{"compound": "strontium hafnate", "space_group": "Cmcm", "lab value": "SrHfO3 (cubic perovskite, Pm-3m): band gap 6.1 eV", "method": "hybrid DFT (HSE06)", "calculated bandgap energy [eV]": 5.55}
{"compound": "Ca4Cd2As2BiSb", "space_group": "Cm", "method": "PBE0", "calculated bandgap energy [eV]": 1.61}
{"compound": "ZrIr2Au", "space_group": "P4/mmm", "system": "+2% uniaxial strain along [001]", "method": "v2-sregTM", "calculated bandgap energy [eV]": 0.00}
{"compound": "Ti5Ni3", "space_group": "Im-3m", "method": "HSE12s", "calculated bandgap energy [eV]": 0.00}
{"compound": "Ti2Fe2Rh2AlGa", "space_group": "P-4m2", "method": "mTASK", "calculated bandgap energy [eV]": 0.36}
{"compound": "Ba2NbIrO6", "space_group": "Fm-3m", "method": "hybrid DFT (HSE06)", "calculated bandgap energy [eV]": 2.99}
{"compound": "Mn3Co3Al5Ge", "space_group": "Cmm2", "method": "PBEsol+DMFT", "calculated bandgap energy [eV]": 0.00}
{"compound": "MgAl2HfO6", "space_group": "R3", "method": "hybrid DFT (HSE06)", "calculated bandgap energy [eV]": 7.08}
{"compound": "CoAg2PdIn2", "space_group": "P3m1", "method": "PBEsol+DMFT", "calculated bandgap energy [eV]": 0.00}
{"compound": "NaTiPO5", "space_group": "C2/c", "method": "hybrid DFT (HSE06)", "calculated bandgap energy [eV]": 4.59}
{"compound": "C16H10HgN4O2", "space_group": "P-1", "system": "at 2 GPa", "method": "PBEsol+D3(BJ)", "calculated bandgap energy [eV]": 1.60}
{"compound": "PbHgZnTe3", "space_group": "I4mm", "system": "at 1 GPa", "method": "hybrid DFT (HSE06)", "calculated bandgap energy [eV]": 0.00}